First-principles data

Within transition-state theory on optB88-vdW//r2SCAN+rVV10, the reaction HfCl4 → HfCl3* + Cl* at a full inhibitor layer of 3-hexyne (bound by hexyne → C6H9* + ½ H2; 3.2 per nm²), less one molecule per cell, on clean Ru(0001) (1.57 nm² cell, gas at 10 Pa) (remark: not checked against measurements; from a constrained structure, not a true saddle; the product can fall back, so it assumes a further step that takes 1 s; the top may be a constrained point on the way into the layer; with estimated vibrations) is found to have a log10 of the net turnover frequency in s⁻¹ at 150 °C, neglecting competing reactions of -2.4, a log10 of the net turnover frequency in s⁻¹ at 250 °C, neglecting competing reactions of -4.5 and a log10 of the net turnover frequency in s⁻¹ at 350 °C, neglecting competing reactions of -5.8.
Within r²SCAN, an O atom (bonded to 2 In, 1 Ga and 1 Zn; 3.27 Å from the defect) at an O vacancy holding two H (charge +2; as one H on metal and a hydroxyl; the missing O was bonded to 2 In and 1 Ga; nearest metals Ga at 1.7 Å, In at 2.1 Å, Zn at 3.2 Å, In at 3.3 Å and Zn at 3.4 Å) in amorphous In-Ga-Zn oxide (In:Ga:Zn = 5:1:6) (remark: not checked against measurements; a learned potential made the glass; without the cell's charged background, about 0.2 eV higher per unit of positive charge; with the core hole its sign may differ) is found to have an initial-state O 1s core-level binding energy shift relative to the O average in the defect-free film of 0.29 eV and a defect-induced initial-state shift in the O 1s binding energy of the same atom of -0.25 eV.